Computed values

r2SCAN gives the (100) face of La₃GeS₂ (Immm) (8.5 Å thick layer) a mean distance to the nearest neighbour of 2.882 Å, a distance between the film's outermost nuclei of 6.476 Å and a shortest distance between two atoms of 2.821 Å. r2SCAN predicts that a neutral missing Pd atom (V_Pd) (next to 4 Mg, 6 Pd and 2 Y) in Mg₂YPd₅ (I4/mmm) (cell size N_atoms = 32) has a mean outward shift of the defect site's first shell of neighbours of -0.013 Å and a largest shift of a host atom of 0.117 Å. r2SCAN predicts that a neutral missing Zr atom (V_Zr) (6-fold site) in Zr₃Pd₄Ge₂Si₂ (C2/m) (33-atom host supercell, chemical potentials taken from the elemental phases) has a defect formation energy of 2.99 eV. PBEsol gives the (010) face of ordered Rb₀.₂Na₀.₈I (C2/m) (4.6 Å thick layer) an ionization potential of 5.64 eV. PBEsol gives Ti5Pd (P2/m) a calculated band gap of 0.00 eV. MACE-MPA-0 (machine-learned potential) gives a neutral missing N atom (V_N) (next to 3 Al and 3 Y) in YSc₃Al₂N₆ (P-3m1) (48-atom host supercell, chemical potentials taken from the elemental phases) a defect formation energy of 2.82 eV. PBEsol predicts that the (010) face of Zr₃TiVN₅ (Imm2) (4.4 Å thick layer) (remark: not the ground state) has a density of states within about 0.2 eV of the Fermi level of 0.573 states/eV per atom, a spin polarisation near the Fermi level of 14.17 % and a largest spin moment on one atom of 0.797 μB. HSE06 gives Pd₆InSb (P-6m2) a density of states within about 0.4 eV of the Fermi level of 0.304 states/eV per atom. LDA gives ZrRuCoAl (Imm2) a density of states within about 0.4 eV of the Fermi level of 0.323 states/eV per atom. HSE06+D3(BJ) gives ZrSn3TeS7 (Pm) (remark: doubtful: it includes the strain energy of another functional's geometry) an energy of formation of -0.78 eV per atom. r2SCAN gives Mg₄La₂PdPt (Amm2) a volume of 23.6 Å³ per atom. r2SCAN+rVV10 gives a Sb dopant on a Ge site (Sb_Ge) in tetragonal copper cadmium germanium selenide (1 of 4 replaced) (remark: doubtful: it includes the strain energy of another functional's geometry) a substitution energy of 1.13 eV.